Computed values

Crystal; Symmetry; Functional; Energy of formation [eV per atom]; measured
Li₃Ni₂RuO₆; C2/m, No. 12; r2SCAN+U; -1.67; -
Ba₂La₃As₄; P6₃/mcm, No. 193; r²SCAN; -1.43; -
KCd2InTe4; I-42m; PBE; -0.51; -
Cs₃InH₆; C2/m, No. 12; r²SCAN; -0.18; -
CoF3; C2/m; PBE+U; -2.15; CoF3 (R-3c): formation enthalpy -811.2 kJ/mol, or -2.102 eV/atom (298 K)
LiCoSi2; Fm-3m; r²SCAN; -0.20; -
NiMn₂VO₆; P1, No. 1; r2SCAN+U; -1.97; -
Ti₈InPb; P4/m, No. 83; r²SCAN; -0.12; -
GdPd6Pt; Fm-3m; PBE; -0.45; -
HfZr₂O₆; P4₂/nmc, No. 137; r²SCAN; -3.73; -
NaCu₅S₃; P6₃22, No. 182; r²SCAN; -0.45; -
As₃S₆I; P1̄, No. 2; r2SCAN+D4; -0.05; -
Th₉Ni₂As₉; I4/mmm, No. 139; r²SCAN; -1.39; -
Ta₄Nb₂As₃; Amm2, No. 38; PBE; -0.38; -
Na4Ag3Cl7; I4/mmm; r2SCAN+rVV10; -1.51; -
Cs₂AgSbI₆ double perovskite; -; r²SCAN; -0.96; -